Simulation summary

At the r²SCAN level, Ta3CoB5 (Amm2, No. 38) (remark: the magnetic order is undecided) shows a magnetic moment per atom of 0.00 μB/atom.
At the r²SCAN level, RaNdFe2O5 (P4/mmm) (remark: 4f moments left out) shows a magnetic moment per atom of 0.00 μB/atom.
According to r²SCAN, Ca4SbTe3 (Pm-3m) has a magnetic moment per atom of 0.00 μB/atom.
According to GGA-PBEsol, TiW2C (P4/nmm, No. 129) has a magnetic moment per atom of 0.00 μB/atom.
According to r²SCAN, Ti2WCo (P4/mmm, No. 123) (remark: the magnetic order is undecided) has a magnetic moment per atom of 0.00 μB/atom.
At the r²SCAN level, Ba2BN2F (Pnma, No. 62) shows a magnetic moment per atom of 0.00 μB/atom.
According to r2SCAN+rVV10, Mg4HgAl2Te8 (I-4m2) has a magnetic moment per atom of 0.00 μB/atom.
At the r2SCAN+rVV10 level, Al2Si8C9O (Cm) shows a magnetic moment per atom of 0.00 μB/atom.
At the r²SCAN level, KBeAs (P63/mmc, No. 194) shows a magnetic moment per atom of 0.00 μB/atom.
At the r²SCAN level, NH4NaLi2Lu3Be2F17 (R3, No. 146) shows a magnetic moment per atom of 0.00 μB/atom.
According to r²SCAN, Mg2Zn3Si2O8(O2) (C2221, No. 20) has a magnetic moment per atom of 0.00 μB/atom.
According to r²SCAN, Ti3P (P42/n, No. 86) has a magnetic moment per atom of 0.00 μB/atom.
At the r²SCAN level, Nb7C3 (P63) shows a magnetic moment per atom of 0.00 μB/atom.
At the r²SCAN level, Ta6C2N (P312, No. 149) shows a magnetic moment per atom of 0.00 μB/atom.
At the r²SCAN level, Hf8CoSi3 (P422, No. 89) shows a magnetic moment per atom of 0.00 μB/atom.
At the r²SCAN level, Hf2Os3Ge (R-3m, No. 166) shows a magnetic moment per atom of 0.00 μB/atom.